Relaxed structures from a DFT study of Mn on In's site at the P core of the perfect 60° dislocation in InP (F-43m)

They can include metastable forms and reference structures, such as a clean host or a free molecule. Learned potentials proposed many of the starting structures, and made any amorphous part.

The defect in the dipole's cell (In287MnP288, net moment 4 μB), relaxed in r2SCAN:
576
Lattice="19.6787 -20.5315 -0.9592 23.5939 20.5315 0.4259 0 0 16.707" pbc="T T T"
P 23.926 -3.849 -0.053
In 19.035 -2.973 -0.059
P 16.691 -3.877 0.045
In 26.338 -2.991 -0.049
P 21.707 -7.257 0.131
P 29.088 -7.186 0.144
In 24.114 -6.411 0.097
P 31.574 -3.564 0.097
P 21.538 -17.536 0.194
In 24.002 -16.678 0.172
P 24.147 -14.105 0.214
In 26.596 -13.28 0.211
P 26.646 -10.685 0.19
In 21.779 -9.819 0.201
In 29.075 -9.801 0.222
In 16.899 -6.417 0.214
In 31.516 -6.221 0.196
In 16.816 -16.677 0.263
P 16.953 -14.123 0.334
In 19.349 -13.24 0.259
P 19.378 -10.683 0.263
P 11.448 -0.655 0.276
In 14.621 -9.847 0.397
P 14.542 -7.316 0.41
In 34.206 -2.889 0.406
P 12.242 -10.712 0.532
In 12.06 -3.1 0.493
In 9.812 -6.604 0.636
P 42.191 -0.465 0.561
In 37.485 0.438 0.608
P 35.01 -0.412 0.687
P 7.404 -7.332 0.76
P 9.787 -4.115 0.793
P 38.009 2.96 0.764
In 5.356 -2.931 0.925
In 33.452 4.063 0.938
In 35.86 7.303 0.887
P 33.443 6.569 0.998
P 6.082 -0.456 1.12
In 8.605 0.401 1.132
In 1.394 0.455 1.054
P 31.096 3.176 1.067
In 31.013 10.684 1.101
P 9.227 2.913 1.187
In 28.66 7.349 1.172
P 28.617 9.872 1.203
In 11.797 3.616 1.292
P 11.776 6.264 1.263
P 26.31 6.421 1.303
In 14.187 7.218 1.327
P 14.209 9.834 1.261
P 21.486 9.815 1.341
In 16.646 10.679 1.326
In 23.884 10.694 1.305
P 23.95 13.25 1.341
P 16.729 13.263 1.326
In 26.344 14.154 1.291
In 26.445 3.876 1.358
P 19.116 6.395 1.386
In 21.519 7.254 1.371
In 19.177 14.098 1.362
P 19.415 16.661 1.427
P 26.544 16.701 1.385
In 21.88 17.553 1.421
P 14.94 -0.546 1.523
P 16.856 2.963 1.453
P 24.103 2.958 1.472
In 19.262 3.83 1.479
P 22.151 -0.463 1.73
P 29.317 -0.419 1.724
In 17.276 0.417 1.656
In 24.516 0.425 1.717
In 22.653 -2.991 2.009
In 31.427 0.851 2.023
P 20.269 -3.848 2.05
P 27.673 -3.802 2.077
In 15.501 -3.007 2.13
In 30.117 -2.894 2.124
P 25.371 -7.248 2.197
In 20.482 -6.401 2.213
In 27.792 -6.38 2.215
P 17.948 -17.567 2.34
In 20.371 -16.664 2.288
P 20.529 -14.103 2.34
In 22.949 -13.24 2.302
P 22.991 -10.671 2.29
P 30.277 -10.718 2.323
In 25.415 -9.826 2.27
P 18.102 -7.273 2.303
P 32.73 -7.156 2.308
In 15.81 -13.234 2.435
In 18.189 -9.821 2.357
P 15.806 -10.695 2.474
In 13.359 -6.49 2.52
In 35.203 -6.384 2.452
P 13.228 -3.972 2.545
P 35.397 -3.806 2.501
In 11.045 -9.907 2.634
In 37.919 -2.988 2.558
P 11.007 -7.399 2.702
P 38.589 -0.484 2.684
In 41.049 0.432 2.652
In 34.06 0.681 2.819
In 6.28 -6.442 2.867
In 8.769 -3.166 2.914
In 36.957 3.92 2.866
P 6.371 -3.909 2.993
P 34.563 3.163 3.003
P 37.017 6.446 2.958
In 32.259 7.371 3.102
P 2.466 -0.43 3.172
In 4.937 0.462 3.19
P 5.489 2.993 3.238
In 29.917 4.041 3.167
P 29.868 6.55 3.247
P 32.216 9.883 3.172
P 9.536 -0.728 3.262
In 7.996 3.802 3.265
P 8.107 6.386 3.28
In 10.57 7.192 3.336
In 27.444 10.724 3.304
In 13.003 10.75 3.334
P 13.139 2.848 3.404
P 15.451 6.376 3.43
In 25.112 7.28 3.396
P 17.861 9.814 3.42
P 25.066 9.829 3.386
In 20.281 10.669 3.43
P 20.362 13.234 3.45
P 27.478 13.26 3.367
In 22.779 14.115 3.436
In 13.557 0.269 3.474
P 27.644 3.008 3.453
In 15.553 3.789 3.51
In 22.893 3.841 3.548
P 22.734 6.396 3.462
In 17.873 7.238 3.465
P 23.009 16.672 3.511
In 25.431 17.591 3.482
P 20.513 2.968 3.586
P 18.543 -0.454 3.787
P 25.749 -0.472 3.844
In 20.915 0.426 3.791
In 28.069 0.496 3.773
P 23.922 -3.85 4.126
In 19.049 -2.973 4.126
In 26.334 -2.99 4.129
P 16.708 -3.878 4.238
P 21.704 -7.257 4.31
P 29.089 -7.186 4.32
In 24.112 -6.413 4.275
P 31.577 -3.564 4.273
P 21.523 -17.532 4.377
In 16.821 -16.681 4.441
In 23.981 -16.657 4.366
P 24.141 -14.089 4.396
In 26.585 -13.254 4.403
In 19.352 -13.242 4.438
P 19.377 -10.683 4.443
P 26.643 -10.667 4.371
In 21.779 -9.821 4.38
In 29.078 -9.801 4.398
In 16.903 -6.417 4.395
In 31.517 -6.221 4.373
P 11.414 -0.638 4.423
P 16.955 -14.124 4.513
In 14.623 -9.851 4.578
P 14.549 -7.322 4.595
In 12.057 -3.087 4.643
In 34.211 -2.889 4.584
P 12.244 -10.715 4.703
P 42.147 -0.465 4.747
In 9.819 -6.619 4.81
In 37.499 0.436 4.785
P 7.407 -7.339 4.934
P 35.021 -0.414 4.863
P 38.013 2.959 4.941
P 9.797 -4.132 4.968
In 5.347 -2.933 5.093
In 33.452 4.063 5.113
In 35.86 7.301 5.06
P 31.095 3.176 5.242
P 33.443 6.568 5.173
P 6.037 -0.449 5.297
In 8.564 0.39 5.31
In 1.324 0.468 5.258
In 28.659 7.346 5.349
In 31.014 10.678 5.277
P 9.211 2.902 5.365
P 11.772 6.259 5.439
P 14.206 9.83 5.437
P 28.616 9.87 5.38
In 11.788 3.613 5.462
In 26.444 3.874 5.536
P 26.309 6.419 5.48
In 14.185 7.214 5.501
In 21.517 7.251 5.547
P 21.483 9.812 5.518
In 16.642 10.675 5.503
In 23.881 10.692 5.481
P 23.946 13.248 5.517
P 16.724 13.259 5.504
In 19.17 14.095 5.54
In 26.34 14.149 5.467
P 16.852 2.96 5.631
P 24.102 2.957 5.65
P 19.113 6.392 5.562
P 19.4 16.658 5.606
P 26.537 16.698 5.56
In 21.858 17.549 5.605
P 14.917 -0.548 5.686
In 19.259 3.827 5.655
In 17.257 0.411 5.829
P 22.146 -0.463 5.921
P 29.318 -0.419 5.899
In 24.514 0.424 5.9
P 20.268 -3.846 6.24
In 22.653 -2.991 6.192
In 31.431 0.848 6.191
P 27.674 -3.803 6.252
In 15.493 -3 6.305
In 30.117 -2.895 6.299
P 25.371 -7.249 6.376
In 20.48 -6.4 6.395
In 27.793 -6.382 6.391
P 17.947 -17.568 6.523
In 20.37 -16.664 6.479
P 20.529 -14.104 6.522
In 22.949 -13.24 6.493
P 22.992 -10.671 6.471
P 30.277 -10.721 6.5
In 18.186 -9.816 6.537
In 25.415 -9.826 6.458
P 18.098 -7.266 6.491
P 32.729 -7.158 6.485
In 15.809 -13.23 6.614
In 35.203 -6.386 6.631
P 15.803 -10.69 6.66
In 13.356 -6.481 6.694
P 13.215 -3.961 6.711
P 35.396 -3.807 6.681
In 37.918 -2.989 6.744
In 11.049 -9.921 6.808
P 11.014 -7.415 6.874
P 38.586 -0.485 6.872
In 41.045 0.431 6.855
In 6.277 -6.452 7.038
In 34.062 0.681 6.989
In 36.957 3.922 7.042
In 8.758 -3.18 7.077
P 37.016 6.45 7.136
P 6.362 -3.918 7.157
P 34.564 3.164 7.179
P 2.434 -0.43 7.348
In 29.917 4.038 7.343
In 32.259 7.367 7.278
P 32.217 9.878 7.348
P 9.511 -0.737 7.428
In 4.89 0.469 7.364
P 5.478 2.993 7.416
In 7.984 3.808 7.444
P 29.868 6.547 7.423
P 8.104 6.389 7.458
In 10.568 7.188 7.515
In 13.002 10.748 7.511
In 27.441 10.719 7.48
P 27.474 13.256 7.542
In 13.541 0.268 7.642
P 13.132 2.847 7.576
P 27.644 3.007 7.629
P 15.447 6.375 7.607
P 22.73 6.391 7.639
In 17.87 7.236 7.641
In 25.109 7.276 7.572
P 17.858 9.812 7.597
P 25.063 9.825 7.562
In 20.278 10.666 7.607
P 20.358 13.232 7.626
In 22.774 14.113 7.613
In 15.545 3.789 7.685
In 22.888 3.836 7.726
P 23 16.669 7.687
In 25.419 17.588 7.656
P 20.507 2.965 7.763
In 28.073 0.496 7.949
P 18.504 -0.452 7.977
P 25.754 -0.473 8.02
In 20.888 0.422 7.974
P 23.927 -3.849 8.303
In 19.031 -2.97 8.308
In 26.339 -2.991 8.306
P 16.681 -3.86 8.43
P 31.575 -3.565 8.45
P 21.708 -7.257 8.487
P 29.088 -7.189 8.496
In 24.114 -6.411 8.453
In 31.516 -6.223 8.55
P 21.531 -17.535 8.563
In 16.817 -16.679 8.62
In 23.994 -16.674 8.566
P 24.145 -14.102 8.581
In 26.594 -13.278 8.6
In 19.35 -13.241 8.616
P 19.378 -10.683 8.619
P 26.646 -10.684 8.553
In 21.779 -9.819 8.558
In 29.076 -9.804 8.576
In 16.891 -6.403 8.579
P 11.389 -0.626 8.578
P 16.953 -14.124 8.69
In 14.616 -9.833 8.76
P 14.533 -7.299 8.785
In 12.044 -3.072 8.807
In 34.207 -2.889 8.761
P 12.241 -10.71 8.887
P 42.172 -0.466 8.939
In 9.819 -6.643 8.977
P 35.01 -0.412 9.041
In 37.487 0.438 8.965
P 7.403 -7.346 9.107
P 9.801 -4.157 9.119
P 38.009 2.96 9.118
In 35.861 7.305 9.24
In 5.337 -2.944 9.255
In 33.453 4.064 9.29
In 8.471 0.426 9.411
P 31.096 3.177 9.419
P 33.444 6.57 9.351
P 5.993 -0.453 9.453
In 1.365 0.46 9.474
P 9.196 2.902 9.54
In 28.658 7.342 9.525
In 31.012 10.671 9.452
In 11.773 3.602 9.631
P 11.768 6.252 9.618
P 14.206 9.828 9.615
P 28.614 9.865 9.555
In 26.335 14.148 9.641
In 26.443 3.873 9.712
P 19.109 6.386 9.739
P 26.308 6.417 9.656
In 14.181 7.211 9.678
In 21.513 7.247 9.724
P 21.48 9.809 9.694
In 16.643 10.674 9.681
In 23.878 10.689 9.657
P 23.943 13.245 9.692
P 16.726 13.259 9.682
In 19.174 14.095 9.72
P 26.526 16.696 9.732
P 16.84 2.958 9.809
P 24.101 2.955 9.826
In 19.252 3.82 9.832
P 19.41 16.658 9.788
In 21.873 17.55 9.793
P 14.818 -0.525 9.925
In 17.199 0.405 10.019
P 22.149 -0.466 10.089
P 29.319 -0.42 10.076
In 24.515 0.423 10.072
P 20.269 -3.849 10.41
P 27.676 -3.804 10.429
In 22.654 -2.992 10.366
In 31.428 0.852 10.372
In 15.462 -2.976 10.501
In 30.118 -2.895 10.477
P 22.993 -10.671 10.647
In 25.416 -9.825 10.631
P 25.373 -7.249 10.552
In 20.482 -6.401 10.569
In 27.794 -6.382 10.568
P 17.945 -17.567 10.699
In 20.367 -16.662 10.656
P 20.528 -14.102 10.698
In 22.948 -13.239 10.668
P 30.277 -10.723 10.676
In 18.187 -9.819 10.711
P 18.101 -7.27 10.659
P 32.73 -7.158 10.661
In 15.808 -13.231 10.788
P 15.805 -10.691 10.83
In 35.203 -6.385 10.807
In 13.333 -6.449 10.883
P 13.171 -3.915 10.913
P 35.396 -3.806 10.857
In 37.918 -2.989 10.919
In 11.045 -9.909 10.992
P 38.582 -0.483 11.047
In 41.041 0.432 11.029
P 10.998 -7.4 11.065
In 6.261 -6.475 11.211
In 8.719 -3.277 11.224
In 34.058 0.682 11.171
In 36.956 3.923 11.22
P 6.319 -3.947 11.325
P 37.015 6.45 11.313
P 34.562 3.164 11.357
P 9.361 -0.804 11.484
In 29.917 4.041 11.52
In 32.259 7.371 11.455
P 32.215 9.883 11.527
P 2.523 -0.433 11.551
In 5.034 0.436 11.629
P 5.511 2.98 11.607
P 8.117 6.343 11.647
P 29.868 6.549 11.6
In 8.04 3.736 11.7
In 10.564 7.186 11.696
In 25.107 7.272 11.749
P 25.057 9.821 11.739
In 13.002 10.748 11.688
In 27.435 10.709 11.656
P 27.46 13.243 11.715
P 13.107 2.898 11.784
P 27.644 3.008 11.806
P 15.447 6.378 11.785
P 22.728 6.39 11.815
In 17.872 7.236 11.818
P 17.861 9.813 11.774
In 20.282 10.668 11.784
P 20.367 13.234 11.805
In 22.785 14.116 11.793
In 13.495 0.359 11.93
P 20.507 2.964 11.939
In 15.549 3.794 11.868
In 22.888 3.836 11.902
P 23.027 16.672 11.87
In 25.454 17.595 11.851
P 18.519 -0.458 12.128
In 20.897 0.422 12.139
In 28.072 0.497 12.125
P 25.753 -0.473 12.194
P 23.927 -3.85 12.478
In 19.037 -2.974 12.478
In 26.338 -2.991 12.482
In 24.115 -6.412 12.628
P 16.691 -3.874 12.585
P 31.576 -3.565 12.627
P 11.153 -0.66 12.649
P 21.531 -17.536 12.735
In 23.995 -16.669 12.728
P 26.646 -10.68 12.725
In 21.779 -9.82 12.733
P 21.708 -7.258 12.661
P 29.089 -7.188 12.673
In 16.896 -6.416 12.747
In 31.516 -6.222 12.726
In 16.815 -16.678 12.796
P 24.148 -14.098 12.752
In 26.599 -13.272 12.761
In 19.349 -13.24 12.791
P 19.378 -10.683 12.793
In 29.077 -9.803 12.752
P 16.952 -14.123 12.865
In 14.617 -9.842 12.927
P 14.538 -7.309 12.942
In 34.207 -2.889 12.938
In 11.954 -3.115 13.028
P 12.241 -10.711 13.063
P 42.173 -0.464 13.108
In 37.487 0.439 13.141
In 9.801 -6.633 13.174
P 35.011 -0.412 13.219
P 7.388 -7.345 13.29
P 9.709 -4.143 13.339
P 38.009 2.961 13.295
In 5.42 -2.878 13.446
In 35.859 7.304 13.416
In 33.452 4.065 13.467
P 33.442 6.57 13.528
P 6.384 -0.471 13.608
Mn 8.977 0.162 13.61
In 1.366 0.456 13.629
P 31.095 3.178 13.596
In 31.007 10.673 13.633
P 9.271 2.7 13.715
In 28.657 7.343 13.703
P 28.611 9.866 13.733
In 11.723 3.639 13.842
P 11.777 6.276 13.8
P 26.307 6.417 13.833
P 14.21 9.835 13.792
In 23.886 10.697 13.835
In 26.358 14.165 13.822
In 26.444 3.873 13.889
P 19.113 6.39 13.916
In 14.188 7.219 13.86
In 21.517 7.252 13.901
P 21.487 9.814 13.871
In 16.646 10.679 13.857
P 16.729 13.263 13.857
P 23.962 13.255 13.871
In 19.177 14.098 13.895
P 26.598 16.713 13.912
P 14.87 -0.54 14.05
P 16.847 2.96 13.986
P 24.102 2.956 14.002
In 19.258 3.825 14.01
P 19.413 16.66 13.961
In 21.875 17.551 13.963
In 17.236 0.409 14.166
In 24.516 0.424 14.247
P 22.15 -0.465 14.26
P 29.318 -0.419 14.252
In 22.654 -2.992 14.54
In 31.427 0.852 14.547
P 20.27 -3.85 14.583
P 27.675 -3.803 14.606
In 15.467 -3.009 14.647
P 25.372 -7.248 14.728
In 20.483 -6.402 14.743
In 27.794 -6.382 14.744
In 30.117 -2.894 14.653
In 20.368 -16.661 14.825
In 22.948 -13.239 14.838
P 22.993 -10.67 14.822
In 25.416 -9.825 14.805
P 18.102 -7.273 14.832
P 32.73 -7.156 14.838
P 17.946 -17.566 14.874
P 20.528 -14.101 14.873
P 30.277 -10.716 14.855
In 18.188 -9.821 14.886
In 15.807 -13.231 14.963
P 15.804 -10.692 15.002
In 13.346 -6.48 15.044
In 35.204 -6.384 14.983
P 35.397 -3.805 15.033
P 13.186 -3.954 15.063
In 37.919 -2.988 15.093
In 11.044 -9.911 15.168
P 11.002 -7.403 15.241
P 38.584 -0.483 15.221
In 41.043 0.432 15.199
In 34.057 0.683 15.347
In 6.284 -6.429 15.398
In 36.955 3.923 15.397
P 6.378 -3.895 15.528
In 8.762 -3.092 15.464
P 34.562 3.164 15.533
P 37.015 6.45 15.489
In 5.101 0.423 15.645
In 32.258 7.37 15.634
P 2.565 -0.436 15.677
In 8.05 3.734 15.732
In 29.918 4.04 15.698
P 32.215 9.882 15.704
P 9.606 -0.662 15.774
P 5.523 2.976 15.756
P 8.12 6.343 15.8
P 29.868 6.549 15.778
In 27.444 10.727 15.835
P 13.134 2.859 15.93
In 10.564 7.195 15.87
In 25.112 7.28 15.925
P 25.067 9.83 15.917
In 13.003 10.751 15.865
P 27.482 13.265 15.899
P 27.644 3.008 15.983
In 15.545 3.793 16.044
P 15.454 6.379 15.963
P 22.733 6.395 15.992
In 17.875 7.24 15.996
P 17.864 9.817 15.95
In 20.284 10.671 15.96
P 20.37 13.237 15.979
In 22.788 14.119 15.965
P 23.035 16.675 16.037
In 25.464 17.598 15.999
In 13.58 0.288 16.064
P 20.511 2.967 16.116
In 22.891 3.84 16.078
P 18.523 -0.455 16.3
In 20.901 0.423 16.311
In 28.073 0.497 16.303
P 25.754 -0.472 16.371
